- Ba3In3Ga8 (Immm): r2SCAN 5p orbital population per Ba atom (occupied states) 5.9, occupied Ba 5p band center relative to the Fermi level -13.65 eV, 5s orbital population per In atom (occupied states) 1.3, occupied In 5s band center relative to the Fermi level -4.98 eV, 5p orbital population per In atom (occupied states) 2.0, occupied In 5p band center relative to the Fermi level -2.89 eV
- Sc5Bi2As (Pnma): r2SCAN 3d orbital population per Sc atom (occupied states) 1.9, occupied Sc 3d band center relative to the Fermi level -1.66 eV, 6s orbital population per Bi atom (occupied states) 1.6, occupied Bi 6s band center relative to the Fermi level -11.67 eV, 6p orbital population per Bi atom (occupied states) 4.0, occupied Bi 6p band center relative to the Fermi level -3.27 eV
- CsK2TaPo4 (I-42m): r²SCAN+rVV10 6p orbital population per Po atom (occupied states) 4.7, band center ε_6p − E_VBM of occupied Po states -1.52 eV
- CdUF6 (Fm-3m): r²SCAN+U 2p orbital population per F atom (occupied states) 5.5, band center ε_2p − E_VBM of occupied F states -4.88 eV
- ordered ScMg1.5Zn1.5 (Pm): r2SCAN 3d orbital population per Sc atom (occupied states) 2.3, occupied Sc 3d band center relative to the Fermi level -1.35 eV, 3d orbital population per Zn atom (occupied states) 10, occupied Zn 3d band center relative to the Fermi level -7.27 eV
- ordered Cs0.5Rb0.5FeI4 (C2/m): r²SCAN+U+rVV10 5p orbital population per I atom (occupied states) 5.5, band center ε_5p − E_VBM of occupied I states -1.33 eV
- LaMgInSe3 (Cmcm): r²SCAN+rVV10 4p orbital population per Se atom (occupied states) 4.8, band center ε_4p − E_VBM of occupied Se states -2.15 eV
- PdAlCrO6 (P42nm): r2SCAN 4d orbital population per Pd atom (occupied states) 7.8, band center ε_4d − E_VBM of occupied Pd states -4.14 eV, 3p orbital population per Al atom (occupied states) 0.6, band center ε_3p − E_VBM of occupied Al states -4.71 eV, 3d orbital population per Cr atom (occupied states) 3.9, band center ε_3d − E_VBM of occupied Cr states -3.55 eV
- SnO (P212121): r2SCAN 5s orbital population per Sn atom (occupied states) 1.5, band center ε_5s − E_VBM of occupied Sn states -5.25 eV, 5p orbital population per Sn atom (occupied states) 1.3, band center ε_5p − E_VBM of occupied Sn states -3.79 eV, 2p orbital population per O atom (occupied states) 5.0, band center ε_2p − E_VBM of occupied O states -4.37 eV
- La3SnN (P63/mmc): r²SCAN+rVV10 5p orbital population per Sn atom (occupied states) 3.0, occupied Sn 5p band center relative to the Fermi level -1.73 eV, 2p orbital population per N atom (occupied states) 3.8, occupied N 2p band center relative to the Fermi level -3.47 eV
- C20H22Br2N2O2 (P-1): r²SCAN+rVV10 2p orbital population per C atom (occupied states) 2.8, band center ε_2p − E_VBM of occupied C states -5.01 eV, 1s orbital population per H atom (occupied states) 0.6, band center ε_1s − E_VBM of occupied H states -5.80 eV, 2p orbital population per O atom (occupied states) 5.0, band center ε_2p − E_VBM of occupied O states -3.36 eV
- KSb4F13 (I-4): r2SCAN 3p orbital population per K atom (occupied states) 6.0, band center ε_3p − E_VBM of occupied K states -10.49 eV, 5s orbital population per Sb atom (occupied states) 1.7, band center ε_5s − E_VBM of occupied Sb states -4.81 eV, 5p orbital population per Sb atom (occupied states) 1.1, band center ε_5p − E_VBM of occupied Sb states -3.52 eV